Relaxed structures from a DFT study of an ordered monolayer of the alcohol C12H26O (R-OH → RO* + H*, R = dodecyl, H* on a surface anion) on bare tetragonal SrTiO3(001), SrO-ended

They can include metastable forms, forms that only their symmetry keeps from distorting, and reference structures, such as a clean host or a free molecule. Many lattices were held, and may come from another functional. Learned potentials proposed many of the starting structures, and made any amorphous part.

A slab (36 C, 78 H, 31 O, 12 Sr and 8 Ti atoms), relaxed in rev-vdW-DF2 with the first 20 atoms held:
165
Lattice="5.5023 0 0 0 11.0046 0 0 0 42" pbc="T T F"
O 5.495 0.001 1
O 2.754 2.752 1
O 5.495 5.503 1
O 2.754 8.255 1
Sr 2.751 0.003 1.193
Sr 5.499 2.754 1.193
Sr 2.751 5.505 1.193
Sr 5.499 8.256 1.193
Ti 5.501 0.002 2.918
O 1.31 1.441 2.95
Ti 2.749 2.753 2.918
Ti 5.501 5.505 2.918
O 1.31 6.943 2.95
Ti 2.749 8.256 2.918
O 4.061 1.313 2.957
O 4.188 4.064 2.958
O 1.437 4.192 2.951
O 4.061 6.816 2.957
O 4.188 9.567 2.958
O 1.437 9.694 2.951
Sr 2.75 0.005 4.936
O 5.469 0.057 4.949
O 5.474 5.494 4.927
O 2.771 8.24 4.929
O 2.828 2.732 4.985
Sr 5.461 2.785 4.978
Sr 2.742 5.506 5.008
Sr 5.496 8.214 4.964
O 1.567 1.187 6.825
O 1.206 3.969 6.829
Ti 2.754 8.3 6.839
O 1.267 9.47 6.84
Ti 0.009 0.049 6.888
Ti 2.652 2.794 6.92
O 4.247 7.003 6.898
O 4.022 9.778 6.851
Ti 5.47 5.517 7.02
O 1.528 6.787 6.962
O 3.93 4.227 7.082
O 4.313 1.499 7.175
Sr 2.783 0.059 8.821
O 0.073 5.516 8.835
Sr 0.029 8.214 8.793
O 3.022 8.456 8.936
O 0.298 10.705 8.904
O 2.3 2.605 8.956
Sr 2.674 5.692 9.032
Sr 5.268 2.977 9.105
H 5.294 0.216 9.663
H 2.73 3.05 9.773
H 2.479 8.153 9.785
O 4.417 0.997 10.502
O 3.544 4.067 10.632
O 1.563 7.422 10.635
C 4.658 0.849 11.883
H 1.203 3.765 12.044
C 3.313 4.265 12.005
C 1.398 7.77 11.991
H 0.197 0.488 12.073
H 4.81 7.229 12.115
H 1.199 8.864 12.104
H 2.654 0.139 12.21
H 3.121 5.343 12.223
H 3.876 9.851 12.215
H 2.291 2.386 12.328
H 4.582 1.833 12.392
H 0.433 5.913 12.479
C 2.136 3.456 12.562
H 4.22 4.005 12.598
C 0.256 6.993 12.642
H 2.333 7.576 12.568
C 3.678 10.888 12.555
C 1.981 3.654 14.072
C 0.11 7.287 14.135
C 3.718 10.973 14.082
H 5.422 3.012 14.253
H 1.779 4.722 14.281
H 3.562 6.624 14.341
H 5.388 8.361 14.284
H 1.68 10.303 14.333
H 3.561 1.024 14.378
H 4.73 10.708 14.447
H 1.099 1.728 14.537
H 2.952 3.435 14.56
H 1.084 7.112 14.635
H 2.883 9.033 14.582
C 0.897 2.8 14.729
H 4.762 5.37 14.662
C 4.542 6.443 14.824
C 2.675 10.102 14.78
C 0.788 3.042 16.235
C 4.425 6.715 16.323
C 2.6 10.346 16.287
H 4.233 2.399 16.441
H 0.586 4.116 16.418
H 2.403 0.416 16.471
H 2.375 6.054 16.527
H 4.208 7.789 16.488
H 0.549 9.699 16.508
H 1.768 2.838 16.711
H 3.588 10.141 16.746
H 5.418 1.127 16.754
H 3.571 4.795 16.842
H 5.406 6.53 16.806
H 1.738 8.433 16.828
C 5.213 2.203 16.921
C 3.355 5.868 17.01
C 1.53 9.509 16.987
C 5.101 2.475 18.421
C 3.24 6.139 18.509
C 1.421 9.793 18.485
H 3.046 1.833 18.636
H 4.896 3.551 18.584
H 1.215 10.87 18.64
H 1.186 5.49 18.715
H 3.031 7.214 18.673
H 4.869 9.147 18.699
H 0.579 2.282 18.902
H 4.232 0.566 18.961
H 2.375 4.226 19.037
H 4.22 5.947 18.991
H 0.555 7.886 19.034
H 2.402 9.604 18.967
C 4.025 1.643 19.118
C 2.165 5.301 19.199
C 0.346 8.963 19.185
C 3.916 1.928 20.616
C 2.053 5.581 20.696
C 0.232 9.255 20.68
H 1.862 1.282 20.833
H 3.709 3.005 20.77
H 0.018 10.332 20.828
H 0.001 4.93 20.913
H 1.844 6.657 20.854
H 3.683 8.601 20.9
H 4.897 1.741 21.096
H 3.051 0.022 21.171
H 1.192 3.671 21.242
H 3.035 5.395 21.177
H 4.877 7.347 21.237
H 1.213 9.076 21.163
C 2.841 1.1 21.319
C 0.982 4.747 21.396
C 4.664 8.423 21.385
C 2.724 1.395 22.815
C 0.867 5.035 22.894
C 4.547 8.718 22.881
H 0.659 0.73 23.044
H 2.512 2.471 22.957
H 0.655 6.111 23.041
H 4.331 9.794 23.023
H 4.305 4.37 23.124
H 2.484 8.05 23.117
H 3.702 1.215 23.3
H 1.846 4.853 23.376
H 0.024 8.542 23.365
H 1.863 10.488 23.421
C 1.647 0.56 23.505
H 0.008 3.12 23.489
H 3.691 6.803 23.481
C 5.294 4.197 23.581
C 3.474 7.879 23.572
H 1.563 0.805 24.576
H 3.395 8.118 24.645
H 5.213 4.434 24.654

A slab (36 C, 78 H, 31 O, 12 Sr and 8 Ti atoms), relaxed in rev-vdW-DF2 with the first 20 atoms held:
165
Lattice="5.5023 0 0 0 11.0046 0 0 0 42" pbc="T T F"
O 5.495 0.001 1
O 2.754 2.752 1
O 5.495 5.503 1
O 2.754 8.255 1
Sr 2.751 0.003 1.193
Sr 5.499 2.754 1.193
Sr 2.751 5.505 1.193
Sr 5.499 8.256 1.193
Ti 5.501 0.002 2.918
O 1.31 1.441 2.95
Ti 2.749 2.753 2.918
Ti 5.501 5.505 2.918
O 1.31 6.943 2.95
Ti 2.749 8.256 2.918
O 4.061 1.313 2.957
O 4.188 4.064 2.958
O 1.437 4.192 2.951
O 4.061 6.816 2.957
O 4.188 9.567 2.958
O 1.437 9.694 2.951
O 2.769 2.736 4.927
Sr 2.743 5.506 4.94
O 5.482 10.996 4.926
Sr 2.738 0.003 5.01
Sr 5.492 2.71 4.961
O 5.472 5.566 4.951
O 2.828 8.234 4.989
Sr 5.459 8.286 4.978
Ti 2.744 2.785 6.841
O 1.266 3.97 6.836
O 4.02 4.28 6.848
O 1.564 6.697 6.842
O 1.208 9.47 6.834
O 4.258 1.507 6.89
Ti 5.498 5.544 6.887
Ti 2.651 8.294 6.92
Ti 5.459 0.007 7.019
O 1.536 1.283 6.966
O 3.932 9.737 7.078
O 4.309 7.005 7.176
O 0.082 0.016 8.832
Sr 0.017 2.703 8.784
Sr 2.77 5.56 8.816
O 3.013 2.955 8.924
O 0.283 5.199 8.905
O 2.321 8.141 8.98
Sr 2.656 0.158 9.06
Sr 5.284 8.467 9.104
H 2.455 2.599 9.747
H 5.28 5.721 9.661
H 2.766 8.561 9.802
O 4.399 6.49 10.518
O 1.564 1.918 10.649
O 3.613 9.599 10.653
H 1.356 3.782 11.579
C 1.481 2.693 11.825
C 4.579 6.145 11.875
H 4.616 5.037 12.009
H 1.24 6.278 12.031
H 3.612 2.783 12.147
C 3.598 9.655 12.062
H 4.814 0.432 12.242
H 0.382 7.823 12.204
H 0.235 9.936 12.282
H 0.574 2.414 12.407
H 2.67 10.16 12.425
H 3.707 6.493 12.471
C 0.344 6.752 12.482
H 3.573 8.632 12.497
C 4.8 10.405 12.643
C 2.699 2.554 12.735
H 2.782 1.498 13.05
H 2.576 4.523 13.624
C 2.63 3.469 13.957
C 0.39 6.636 14.006
C 4.782 10.422 14.173
H 0.401 5.57 14.304
H 2.521 6.894 14.299
H 1.607 8.402 14.27
H 0.487 1.193 14.441
H 4.753 3.479 14.363
H 4.955 7.058 14.418
H 1.688 3.273 14.508
H 1.407 10.69 14.484
H 3.838 10.889 14.52
C 1.577 7.36 14.64
H 4.753 9.381 14.551
C 0.458 0.152 14.814
C 3.808 3.303 14.914
H 3.849 2.254 15.266
H 3.711 5.289 15.764
C 3.741 4.241 16.118
C 1.538 7.369 16.167
C 0.402 0.164 16.343
H 2.728 9.161 16.401
H 1.529 6.328 16.545
H 3.659 7.663 16.48
H 0.584 7.824 16.502
H 1.595 1.948 16.613
H 0.357 4.224 16.556
H 2.522 0.444 16.688
H 4.951 0.626 16.668
H 2.787 4.074 16.657
H 0.373 10.127 16.719
C 2.705 8.128 16.797
C 1.565 0.91 16.997
C 4.903 4.071 17.095
H 4.922 3.027 17.463
H 4.821 6.072 17.911
C 4.833 5.029 18.283
C 2.644 8.169 18.323
C 1.487 0.94 18.524
H 1.686 8.63 18.636
H 3.831 9.964 18.565
H 2.626 7.134 18.717
H 4.761 8.465 18.658
H 0.527 1.402 18.831
H 2.663 2.737 18.791
H 3.869 4.884 18.812
H 1.442 4.998 18.752
H 3.602 1.241 18.882
H 1.46 10.909 18.913
C 3.803 8.932 18.963
C 2.639 1.701 19.181
C 0.477 4.862 19.279
H 0.481 3.824 19.662
H 0.406 6.874 20.065
C 0.398 5.838 20.452
C 3.721 8.973 20.488
C 2.549 1.738 20.707
H 4.92 10.759 20.746
H 2.76 9.437 20.787
H 3.693 7.937 20.879
H 0.33 9.252 20.864
H 1.586 2.198 21.003
H 3.726 3.534 20.969
H 4.925 5.711 20.963
H 2.5 5.796 20.964
H 2.521 0.703 21.099
H 4.659 2.037 21.087
C 4.873 9.729 21.148
C 3.694 2.503 21.37
C 1.522 5.67 21.472
H 1.512 4.635 21.862
H 1.472 7.686 22.237
C 1.427 6.657 22.635
C 4.764 9.781 22.673
H 0.54 0.524 22.946
C 3.59 2.559 22.895
H 3.817 10.281 22.949
H 0.435 6.557 23.115
H 4.69 8.752 23.068
H 1.386 9.978 23.126
H 2.633 3.037 23.175
H 4.795 4.354 23.178
H 3.521 6.559 23.23
H 3.544 1.53 23.296
H 0.211 2.836 23.311
C 0.437 10.501 23.332
C 4.748 3.315 23.544
C 2.52 6.463 23.684
H 2.459 5.462 24.142
H 0.319 10.563 24.426
H 2.447 7.21 24.49
H 4.65 3.35 24.641

A slab (36 C, 78 H, 31 O, 12 Sr and 8 Ti atoms), relaxed in rev-vdW-DF2 with the first 20 atoms held:
165
Lattice="5.5023 0 0 0 11.0046 0 0 0 42" pbc="T T F"
O 5.495 0.001 1
O 2.754 2.752 1
O 5.495 5.503 1
O 2.754 8.255 1
Sr 2.751 0.003 1.193
Sr 5.499 2.754 1.193
Sr 2.751 5.505 1.193
Sr 5.499 8.256 1.193
Ti 5.501 0.002 2.918
O 1.31 1.441 2.95
Ti 2.749 2.753 2.918
Ti 5.501 5.505 2.918
O 1.31 6.943 2.95
Ti 2.749 8.256 2.918
O 4.061 1.313 2.957
O 4.188 4.064 2.958
O 1.437 4.192 2.951
O 4.061 6.816 2.957
O 4.188 9.567 2.958
O 1.437 9.694 2.951
O 2.731 2.742 4.907
O 0.018 5.518 4.907
Sr 2.743 0.062 4.966
Sr 0.005 2.807 4.978
Sr 2.746 5.446 4.99
Sr 0.007 8.194 4.965
O 2.76 8.363 4.986
O 5.481 10.898 4.982
O 4.127 4.118 6.827
Ti 0.006 0.006 6.876
O 4.113 1.329 6.878
O 1.358 1.365 6.865
O 1.366 4.12 6.939
O 1.413 6.877 6.902
O 4.156 6.943 6.853
Ti 2.754 8.24 6.878
Ti 2.763 2.766 6.976
Ti 5.484 5.489 6.978
O 1.373 9.624 7.049
O 4.129 9.634 7.206
Sr 2.749 0.115 8.806
O 2.815 2.71 8.838
O 5.366 5.534 8.821
Sr 0.024 8.104 8.812
Sr 0.038 2.828 8.867
O 0.206 0.308 9.013
Sr 2.696 5.419 8.991
O 2.581 7.992 9.04
H 3.068 8.546 9.718
H 5.229 10.726 9.675
O 4.204 9.65 10.387
O 1.923 5.419 11.245
H 4.01 2.777 11.329
O 0.522 3.286 11.287
H 1.081 4.187 11.386
H 1.909 7.446 11.741
H 4.36 4.458 11.775
C 4.407 9.577 11.794
H 1.063 9.816 11.806
H 0.155 0.34 11.916
C 4.723 3.42 11.889
H 4.458 8.514 12.122
C 1.812 6.432 12.211
H 3.54 10.021 12.327
C 0.172 10.294 12.267
H 0.805 6.426 12.696
H 3.874 6.374 12.815
C 2.881 6.313 13.303
C 4.695 3.023 13.365
H 4.906 1.942 13.465
H 3.662 3.175 13.735
H 2.813 5.297 13.734
H 1.207 3.609 13.837
C 0.297 10.256 13.79
H 2.424 10.648 13.943
H 1.421 1.094 14.021
H 0.024 4.909 13.991
H 2.877 8.369 14.014
H 0.365 9.204 14.128
C 0.184 3.833 14.194
H 4.865 10.657 14.231
C 1.478 0.04 14.356
C 2.815 7.345 14.43
H 4.91 7.159 14.913
H 1.834 7.28 14.942
C 3.939 7.136 15.448
C 0.116 3.61 15.703
H 0.247 2.536 15.939
H 3.855 6.116 15.872
C 1.534 10.986 15.881
H 2.177 4.155 16.037
H 3.639 0.45 16.08
H 4.612 3.882 16.078
H 2.577 1.856 16.187
H 1.046 5.503 16.158
H 4.089 9.171 16.176
H 1.625 9.93 16.201
H 0.569 0.339 16.294
C 1.179 4.438 16.427
C 2.671 0.796 16.494
C 3.979 8.15 16.591
H 0.574 7.868 17.033
H 3.011 8.139 17.13
C 5.113 7.878 17.581
C 1.188 4.308 17.948
C 2.711 0.703 18.018
H 4.992 6.861 18.002
H 4.807 1.191 18.244
H 1.312 3.247 18.235
H 3.271 4.843 18.158
H 2.16 6.208 18.3
H 5.338 9.906 18.305
H 2.816 10.646 18.315
H 1.737 1.036 18.428
H 3.729 2.583 18.365
H 0.205 4.618 18.355
C 2.295 5.147 18.587
C 3.833 1.52 18.656
C 5.198 8.89 18.723
H 1.787 8.57 19.178
H 4.231 8.913 19.265
C 0.819 8.59 19.716
C 2.365 5.041 20.109
H 0.678 7.573 20.129
C 3.866 1.407 20.18
H 4.457 5.558 20.259
H 0.459 1.888 20.41
H 2.49 3.981 20.401
H 3.363 6.935 20.423
H 3.967 0.342 20.464
H 1.397 5.36 20.545
H 1.072 10.609 20.454
H 2.891 1.738 20.59
H 4.889 3.281 20.553
C 3.495 5.875 20.712
C 4.989 2.214 20.83
C 0.903 9.595 20.865
H 2.976 9.227 21.366
H 5.427 9.636 21.385
C 1.997 9.271 21.883
C 3.605 5.771 22.233
H 0.203 6.263 22.313
H 1.825 8.259 22.297
C 5.033 2.083 22.352
H 3.72 4.709 22.523
H 4.633 7.647 22.527
H 2.279 0.279 22.61
H 5.122 1.014 22.621
H 1.651 2.526 22.598
H 0.599 3.945 22.75
H 2.657 6.109 22.698
H 4.069 2.422 22.777
C 4.767 6.585 22.803
C 0.678 2.871 22.983
C 2.08 10.281 23.028
H 1.095 10.346 23.527
H 4.147 9.863 23.595
H 0.695 2.763 24.08
C 3.15 9.934 24.062
C 4.914 6.458 24.318
H 2.94 8.961 24.538
H 5.107 5.413 24.61
H 0.243 7.074 24.698
H 3.995 6.783 24.834
H 3.208 10.694 24.857

A slab (12 C, 26 H, 15 O, 6 Sr and 4 Ti atoms), relaxed in rev-vdW-DF2 with the first 10 atoms held:
63
Lattice="5.5023 0 0 0 5.5023 0 0 0 42" pbc="T T F"
O 5.495 0.001 1
O 2.754 2.752 1
Sr 2.751 0.003 1.193
Sr 5.499 2.754 1.193
Ti 5.501 0.002 2.918
O 1.31 1.441 2.95
Ti 2.749 2.753 2.918
O 4.061 1.313 2.957
O 4.188 4.064 2.958
O 1.437 4.192 2.951
O 0.046 5.445 4.931
Sr 0.012 2.769 4.962
O 2.685 2.811 4.952
Sr 2.748 5.498 4.973
O 4.193 1.465 6.763
Ti 2.761 2.727 6.849
O 1.46 1.313 6.935
Ti 5.478 0.014 7.011
O 4.048 4.183 6.95
O 1.336 4.045 7.097
O 5.346 0.16 8.844
Sr 5.491 2.77 8.829
Sr 2.706 5.477 8.862
O 3.002 2.477 8.974
H 2.489 3.01 9.7
O 1.644 3.889 10.559
H 0.671 1.445 11.167
C 1.679 3.264 11.824
H 5.093 2.693 11.858
C 0.581 2.202 11.977
H 2.664 2.764 12
H 1.57 4.012 12.639
H 5.002 5.244 12.595
C 0.619 1.451 13.308
H 1.59 0.925 13.395
H 4.014 0.964 13.412
C 4.987 0.435 13.459
H 0.583 2.173 14.146
H 3.894 3.452 14.084
H 0.536 4.597 14.79
C 5.072 5.14 14.761
H 2.964 4.683 14.946
C 3.931 4.141 14.951
H 5.093 0.337 15.619
H 2.844 1.656 15.587
H 5.012 2.778 16.237
C 4.051 3.33 16.242
C 2.906 2.341 16.455
H 1.945 2.893 16.472
H 4.105 4.022 17.105
H 1.807 5.369 17.08
H 3.998 0.959 17.71
C 3.042 1.519 17.737
C 1.89 0.539 17.957
H 0.936 1.099 18.001
H 3.116 2.201 18.607
H 0.755 3.555 18.581
H 2.986 4.63 19.173
C 2.039 5.2 19.225
C 0.873 4.234 19.442
H 5.426 4.784 19.561
H 2.135 0.37 20.098
H 1.016 3.614 20.341

A slab (12 C, 26 H, 15 O, 6 Sr and 4 Ti atoms), relaxed in rev-vdW-DF2 with the first 10 atoms held:
63
Lattice="5.5023 0 0 0 5.5023 0 0 0 42" pbc="T T F"
O 5.495 0.001 1
O 2.754 2.752 1
Sr 2.751 0.003 1.193
Sr 5.499 2.754 1.193
Ti 5.501 0.002 2.918
O 1.31 1.441 2.95
Ti 2.749 2.753 2.918
O 4.061 1.313 2.957
O 4.188 4.064 2.958
O 1.437 4.192 2.951
O 2.782 2.808 4.932
Sr 0.001 2.76 4.97
Sr 2.771 5.485 4.96
O 5.444 5.452 4.956
O 1.493 1.232 6.778
Ti 0.015 0.038 6.851
O 4.264 1.495 6.938
Ti 2.725 2.75 7.011
O 1.236 4.02 6.957
O 4.035 4.262 7.086
O 2.6 2.589 8.835
Sr 2.751 0.004 8.866
Sr 5.438 2.816 8.852
O 0.254 0.281 9.008
H 5.279 5.321 9.786
O 4.266 4.435 10.54
H 2.95 2.275 11.211
H 5.326 3.029 11.682
C 4.439 3.726 11.74
C 3.217 2.876 12.1
H 2.357 3.554 12.274
H 4.682 4.408 12.587
H 2.086 0.394 12.68
H 4.341 1.358 13.153
C 3.428 1.969 13.31
C 2.247 1.032 13.573
H 1.322 1.63 13.691
H 3.62 2.581 14.213
H 1.119 4.043 14.2
H 3.37 5.057 14.686
C 2.44 0.147 14.805
C 1.27 4.702 15.076
H 0.337 5.292 15.175
H 2.602 0.79 15.692
H 0.172 2.216 15.73
H 2.402 3.265 16.231
C 1.464 3.846 16.328
C 0.305 2.887 16.601
H 4.865 3.464 16.684
H 1.605 4.509 17.205
H 4.718 0.405 17.262
H 1.439 1.471 17.78
C 0.495 2.045 17.863
C 4.842 1.08 18.132
H 3.897 1.652 18.21
H 0.623 2.715 18.736
H 3.709 4.107 18.808
H 0.466 5.166 19.313
C 5.029 0.241 19.397
C 3.861 4.792 19.659
H 2.923 5.353 19.803
H 5.162 0.916 20.263
H 4.026 4.177 20.558

A slab (12 C, 26 H, 15 O, 6 Sr and 4 Ti atoms), relaxed in rev-vdW-DF2 with the first 10 atoms held:
63
Lattice="5.5023 0 0 0 5.5023 0 0 0 42" pbc="T T F"
O 5.495 0.001 1
O 2.754 2.752 1
Sr 2.751 0.003 1.193
Sr 5.499 2.754 1.193
Ti 5.501 0.002 2.918
O 1.31 1.441 2.95
Ti 2.749 2.753 2.918
O 4.061 1.313 2.957
O 4.188 4.064 2.958
O 1.437 4.192 2.951
O 2.708 2.695 4.93
Sr 2.733 0.016 4.96
O 0.064 0.063 4.955
Sr 5.501 2.745 4.973
O 4.04 4.242 6.762
Ti 5.487 5.469 6.849
O 1.271 4.047 6.935
O 4.229 1.45 6.96
Ti 2.774 2.754 7.01
O 1.436 1.276 7.095
O 2.906 2.932 8.83
Sr 2.745 5.496 8.839
Sr 0.058 2.699 8.863
O 5.246 5.216 9.007
H 0.228 0.173 9.781
O 1.146 1.177 10.523
H 3.386 2.418 11.12
H 2.513 0.113 11.705
C 1.86 1.033 11.724
C 2.765 2.233 12.016
H 2.129 3.133 12.124
H 1.177 0.865 12.588
H 5.271 3.323 12.563
H 4.235 1.124 13.151
C 3.651 2.061 13.247
C 4.619 3.228 13.455
H 4.047 4.175 13.516
H 1.622 4.339 14.057
H 3.023 1.941 14.151
H 0.558 2.133 14.639
C 5.487 3.079 14.705
C 0.951 4.241 14.932
H 0.38 5.189 14.983
H 4.83 2.972 15.591
H 3.452 5.32 15.559
H 2.354 3.135 16.154
C 1.791 4.088 16.2
C 2.771 5.239 16.428
H 2.21 0.692 16.461
H 5.257 0.825 17.063
H 1.119 4 17.076
H 4.161 4.141 17.67
C 3.598 5.095 17.706
C 4.574 0.747 17.932
H 4.012 1.701 17.962
H 1.562 1.87 18.577
H 2.918 5.013 18.577
C 5.4 0.609 19.211
H 0.462 5.161 19.177
C 0.865 1.773 19.426
H 0.32 2.728 19.516
H 4.716 0.527 20.077
H 1.466 1.642 20.34
